First-principles data

When the rhombohedral Pb2TeS(11-20) surface (R-3m, no. 166) (8.9 Å thick) is calculated with DFT (PBE), the average nearest-neighbor distance ⟨dNN⟩ is 2.842 Å, the separation of the film's two opposite outermost atomic planes is 7.149 Å and the shortest interatomic contact is 2.750 Å.